According to DFT (r2SCAN), an O atom (bonded to 3 Ga; 1.73 Å from the defect) at interstitial H (charge -1; as a hydroxyl; nearest metals Ga at 2.6 Å, Ga at 2.6 Å, Ga at 2.7 Å, Ga at 2.8 Å and Ga at 2.8 Å) in a-InGaO (In:Ga = 1:5) (remark: such values missed their lab check; a learned potential made the glass; metals trap two of the electrons, and in HSE06 such forms are almost never as stable as charge +1; includes a lasting rearrangement of the glass) has a ¹⁷O quadrupole coupling constant (C_Q) of 3.89 MHz and a quadrupole asymmetry parameter η of 0.41. According to DFT-LDA, Hf0.5Zr0.5O2 in the polar orthorhombic Pca2_1 structure with Al replacing 12.5% and Ce replacing 6.25% of the cations, charge-balanced by vacancies on 3.12% of the O sites (no applied stress, one SQS realization with cell contents Hf13Zr13Al4Ce2O62) (remark: not checked against measurements; uncertain, as one strain is very soft) has a Hill-averaged bulk modulus of 201 GPa and an arithmetic mean of the Voigt and Reuss shear moduli of 85 GPa. According to r2SCAN ΔSCF on r2SCAN+rVV10 geometries, a Si atom (in C3H9Si; bonded to 3 C, and to O of the surface) of reacted SiMe3(OMe) (split into C3H9Si (on O) and CH3O (on Hf)) on hydroxylated m-HfO2(-111) slab with 2.3 singly coordinated and 2.3 bridge-bonded OH groups per nm² of surface (surface concentration Γ = 0.76 nm⁻²) (remark: not checked against measurements; other products may be lower) has a core-level Si 2p3/2 binding-energy shift (relative to Si bonded to O and 3 C in gaseous SiMe3(OMe)) of -0.11 eV, an initial-state part of the Si 2p3/2 shift (relative to Si bonded to O and 3 C in gaseous SiMe3(OMe)) of 0.83 eV and a final-state (screening) part of the Si 2p3/2 shift (relative to Si bonded to O and 3 C in gaseous SiMe3(OMe)) of -0.94 eV. According to DD-PBE0 on HSE06 geometries, Cu incorporated on the Si sublattice in disilicon dinitride oxide [Cmc21] (charge 0, spin 3/2, about C1 symmetry, nucleus: N with 2 Si at 1.71 Å and 1 Cu at 1.88 Å, 1.88 Å from the atom with the most spin) has an isotropic hyperfine parameter A_iso of ¹⁴N of 14.7 MHz, a dipolar hyperfine coupling T of ¹⁴N (A∥ = A_iso + 2T) of 5.86 MHz, a C_Q(¹⁴N) of 2.26 MHz and a net spin within the atom's Voronoi cell of 0.435 electrons. According to r2SCAN+rVV10, SiHCl3 adsorbed on clean p(2×2)-reconstructed Si(100) surface with asymmetric dimers (cell footprint 1.18 nm²) has a Δμ per cell on adsorption (positive for positive end outward) of 0.18 e Å, a ZPE correction to the adsorption energy of 0.01 eV and a ΔS_ads (harmonic, 250 °C, 1 bar) of -148 J/(mol K). According to DFT (r2SCAN), an In atom (neighbours O at 2.07, 2.10, 2.11, 2.23 and 2.36 Å; nearest metal In at 3.10 Å; 1.95 Å from the defect) at an O vacancy (charge +2; the missing O was bonded to 2 In and 1 Zn; nearest metals In at 1.9 Å, Zn at 2.0 Å, In at 2.2 Å, In at 3.0 Å and In at 3.2 Å) in a-InZnO (In:Zn = 5:1) (remark: such values missed their lab check, which had only other elements; a learned potential made the glass; the structure isn't a minimum in HSE06; the sign means little, as η is near 1) has a ¹¹⁵In NQCC (C_Q) of 280 MHz and a quadrupole asymmetry parameter η of 0.98. According to ωB97M-V/C-PCM//B3LYP-D4, the cleavage of the Si–N bond of the silicon nitride cluster model Si(NHSiH3)2(NH2)-NHSiH3 by H3PO4 in aqueous solution (1 M etchant, 3 more waters treated explicitly, associative channel) (remark: this method missed its lab check; ωB97M-V's Si-N barriers are far below those from measured etch rates) has a largest free energy barrier at 25 °C measured from the reactants or any preceding minimum of 36.3 kJ mol⁻¹ and a log10(k_Eyring/s⁻¹) per bond at 25 °C with 1 mol/L etchant of 6.4. At the optB88-vdW//r2SCAN+rVV10 level, (cyclopentadienyl)trimethoxohafnium adsorbed on a full inhibitor layer of acetylacetone (enol) (bound by Hacac + NH2* → C5H7O2* + NH3; 3.4 per nm²) on amorphous Si3N4 surface with 4.3 NH2 nm⁻² and 4.3 NH nm⁻² (cell footprint 1.16 nm²) (remark: not checked against measurements; one patch of a glass that a learned potential made; the slab has a lower form) shows an adsorption energy for molecular (undissociated) adsorption, negative if favourable of -1.10 eV. According to DFT (r2SCAN), an In atom (bonded to 5 O; 2.57 Å from the defect) at interstitial H (charge -1; as H on metal; nearest metals In at 1.8 Å, In at 1.9 Å, In at 2.6 Å, Zn at 3.2 Å and In at 3.6 Å) in amorphous InGaZnO4 (cooled at 270 K/ps) (remark: such values missed their lab check, which had only other elements; a learned potential made the glass; usually not the lowest form at this charge) has a ¹¹⁵In NQCC (C_Q) of -251 MHz and a quadrupole asymmetry parameter η of 0.68. At the LAK + Landauer transport level, Mo at the (11-24)[1-100] symmetric tilt grain boundary in hcp Ru (substituting for Ru, 1.55 solute atoms per nm²) (remark: the same calculation in r2SCAN missed its lab check on pure metals' clean boundaries; may not be converged) shows an additional specific resistance due to the solute of -0.002 fΩ m², a resistance-area product of 0.747 fΩ m², a mean electron reflection probability of 56.9 % and a Landauer conductance per unit area of 0.7614 ×10¹⁵ S/m². At the hybrid DFT (HSE06) level, a Ti interstitial defect in alpha-aluminum oxide [R-3c] (chemical potentials referenced to the elemental phases) (remark: a lower state may be missing; the guest may have taken a host atom's site; a hybrid suits this metal reservoir poorly; not checked against measurements) shows a formation energy with the Fermi level at midgap of 3.69 eV, a q minimizing the formation energy E_f(q) at E_F = E_g/2 above the VBM of 3 e, a formation energy in the +4 charge state with the Fermi level at the valence band maximum of -11.27 eV and a formation energy in the +3 charge state with the Fermi level at the valence band maximum of -8.48 eV. According to DLPNO-CCSD(T)/CBS//B3LYP-D4 plus ωB97M-V/SMD solvation with no outer waters, ligand substitution in aqueous medium according to [Cu(H2O)4]⁺ + C7H5O2⁻ → [Cu(C7H5O2)(H2O)2] + 2 H2O (ligand, in any protonation state: benzoate) (remark: the same calculation in ωB97M-V/SMD missed its lab check; the method's mean absolute error on like measurements is 9.5 log units) has a common logarithm of the equilibrium binding constant at 25 °C of 8.5. At the r2SCAN with HSE06 band edges level, B incorporated on the O sublattice in ferroelectric LN (remark: an unsure finite-size correction; the host's gap is unsure) shows a (+3/+5) charge transition level above the VBM of 3.81 eV and a (+3/+5) charge transition level below the CBM of 1.22 eV. According to vdW-DF2, Si(nPr)(OMe)3 adsorbed on bare Cu(111) (coverage 0.67 per nm², intact) (remark: the same calculation in r2SCAN+rVV10 missed its lab check) has an adsorbate binding energy E_b (more negative = stronger binding) of -0.73 eV. At the DFT (r2SCAN) level, O incorporated on the Al sublattice in Al3Hf [I4/mmm] (Wyckoff position 2b (Al), D0_22 phase) (remark: not checked against measurements) shows a relative formation energy of O (most stable site = 0) under extreme Al-rich conditions, at which a native defect forms at no energy cost of 1.88 eV, a relative formation energy of O (most stable site = 0) under extreme Hf-rich conditions, at which a native defect forms at no energy cost of 0.37 eV and a formation energy above that of the most favorable O site, for chemical potentials at the middle of their allowed range of 0.77 eV. At the transition-state theory on r2SCAN+rVV10 level, one H2 molecule in OH-containing amorphous SiO2 (OH/Si molar ratio 1/6, cell composition Si36O75H6) (one supercell's bottleneck, ring window of 10 Si + 10 O atoms, centered 1.65 Å from the nearest atom of the guest-free host, minimum contact distance d(H–H) = 2.01 Å) (remark: not checked against measurements; the glass is a bond-switching model; uncertain by an order of magnitude or more; a real film may be far more permeable) shows a log10 of that cell's dilute-gas permeability in mol/(m s Pa) at 25 °C of -21.7, a log10 of that cell's dilute-gas permeability in mol/(m s Pa) at 200 °C of -18.5 and a log10 of that cell's dilute-gas permeability in mol/(m s Pa) at 400 °C of -16.8. At the HSE06 on r2SCAN geometries level, an O atom (bonded to 4 Zn; 3.55 Å from the defect) at interstitial H (charge -1; as a hydroxyl; nearest metals Zn at 2.5 Å, Zn at 2.6 Å, Zn at 2.7 Å, Zn at 3.0 Å and Zn at 3.0 Å) in amorphous Ga-Zn oxide (Ga:Zn = 1:5) (remark: such values missed their lab check; a learned potential made the glass; it may ionize in a larger cell; metals trap two of the electrons, and in HSE06 such forms are almost never as stable as charge +1) shows a ¹⁷O quadrupole coupling constant (C_Q) of 2.87 MHz. At the ωB97M-V//ωB97X-D3(BJ) level, gas-phase NH2⁺ formation via e⁻ + AlCl2(NH2) → AlCl2 + NH2⁺ + 2e⁻ (remark: not checked against measurements) shows a 0 K thermochemical limit for the reaction of 15.75 eV. At the ωB97M-V without VV10//ωB97X-D3(BJ) level, gaseous Zr(SH)4 (name: tetrakis(sulfanyl)zirconium) (remark: not checked against measurements) shows a rotationally averaged electronic polarisability in the static limit of 19.7 Å³. According to DFT (r2SCAN), an O atom (bonded to 1 In and 2 Ga; 3.37 Å from the defect) at an O vacancy holding one H (charge -1; as H on metal; the missing O was bonded to 2 In and 1 Ga; nearest metals Ga at 1.8 Å, In at 1.8 Å, In at 2.0 Å, Ga at 3.2 Å and Ga at 3.2 Å) in a-InGaZnO (In:Ga:Zn = 1:3:2) (remark: not checked against measurements; a learned potential made the glass; it may ionize in a larger cell; metals trap two of the electrons, and in HSE06 such forms are almost never as stable as charge +1; without the cell's charged background, about 0.2 eV higher per unit of positive charge; with the core hole its sign may differ) has an initial-state contribution to the O 1s binding energy shift from the average over O atoms in the defect-free film of 0.05 eV and a defect-induced initial-state shift in the O 1s binding energy of the same atom of -0.34 eV. According to PBEsol on HSE06 geometries, interstitial Si in zinc-blende SiGe [F-43m] (an ordered alloy, charge -1, spin 1/2, about C1 symmetry, nucleus: Si with 4 Ge at 2.38 to 2.40 Å, 5.17 Å from the atom with the most spin, the higher in isotropic coupling's size of 2 such) (remark: the state is in doubt; probably depends on the cell's size; the isotropic part lacks core polarization) has an A_iso(²⁹Si) of -42.9 MHz and a ²⁹Si dipolar hyperfine coupling T (A∥ = a_iso + 2T) of -0.49 MHz. According to DFT (r2SCAN), Ni at the Σ9 (114)[1-10] symmetric tilt grain boundary in bcc Mo (one solute atom per 0.84 nm²) (remark: only its sign was checked against measurements) has a Δ(2γ_int) per solute atom in the Rice-Wang model, solute at its most stable site on either fracture surface (negative = embrittling) of -0.01 eV and a ΔW_sep (solute at its lowest-energy fracture-surface site) of 0.00 J/m2. At the r2SCAN+rVV10 level, a 3-layer stack of WSi2N4 in AbBcBbA BcCaCcB AbBcBbA stacking (stacking notation starts at the bottom, capitals mark anions) (remark: not checked against measurements) shows an energy of the valence band top at the Gamma point measured from the vacuum level above of -5.198 eV, a VBM weight on layer 1 from the bottom of 42 %, a VBM weight on layer 2 from the bottom of 15 %, a VBM weight on layer 3 from the bottom of 42 %, a conduction band minimum at K relative to the top vacuum level of -3.095 eV and a CBM weight on layer 1 from the bottom of 0.00 %. According to transition-state theory on PBE0-D3(BJ), the gas-phase reaction AlMe2(NEtMe) → AlHMe2 + MeN=CHMe (remark: not checked against measurements; the saddle lies below the separated products) has a log10 of the high-pressure-limit rate constant in s⁻¹ at 200 °C of -2.8, a log10 of the high-pressure-limit rate constant in s⁻¹ at 300 °C of 0.0 and a log10 of the high-pressure-limit rate constant in s⁻¹ at 400 °C of 2.0.